Calculated properties

formula & system & functional & remark & result \\
\hline
bare a-InGaZnO4 & etch step CF4(g) → CF3 (on 1 O) + F (on 1 Ga and 1 Zn) (CF4 breaking its C-F bond), cell area 1.16 nm² & HSE06-D3(BJ)//r²SCAN+rVV10 & not checked against measurements; one patch of a glass that a learned potential made & E(TS) − E(adsorbed reactants) 2.46 eV; ΔETS vs. isolated reactants 2.18 eV; reverse activation energy 3.75 eV; overall activation energy (maximum energy increase from any state to any subsequent state) 2.46 eV \\
amorphous SiO2 surface bearing 4.1 OH groups per nm² & reaction O-H* + MoO2Cl2 → O-MoO2Cl* + HCl at a full inhibitor layer of 2,2,6,6-tetramethyl-3,5-heptanedione (enol) (bound by Hthd + OH* → C11H19O2* + H2O; 1.4 per nm²), surface cell area 1.45 nm² & HSE06-D3(BJ)//r²SCAN+rVV10 & not checked against measurements; one patch of a glass that a learned potential made; the reference layer relaxed to a lower form; the slab has a lower form & saddle-point energy relative to the isolated reactants 0.16 eV; ETS − EIS, with the adsorbed state as initial state (IS) 0.87 eV; reaction energy to the adsorbed products, relative to the separated reactants -0.21 eV; overall energy change of reaction from isolated reactants to isolated products 0.05 eV \\
CH2NH* → CH2* + NH* on Ru(10-11) & - & rev-vdW-DF2 & not checked against measurements & reaction energy at infinite separation of the adsorbed species -0.74 eV \\
amorphous HfO2 with 6.7 OH per nm² & reaction O-H* + MoCl5 → O-MoCl4* + HCl at a full inhibitor layer of 3-hexyne (bound by hexyne + H* → C6H11*; 2.5 per nm²), less one molecule per cell,, 1.19 nm² cell, gas at 10 Pa & transition-state theory on HSE06-D3(BJ)//r²SCAN+rVV10 & not checked against measurements; from a constrained structure, not a true saddle; one patch of a glass that a learned potential made; the true top may be higher; with estimated vibrations & Arrhenius activation energy referenced to the adsorbed state at 400 °C 0.52 eV; log10[k(400 °C)/s⁻¹] for the adsorbed precursor state reacting 9.0; lg of the reactive collision probability at the surface at 400 °C 0.0 \\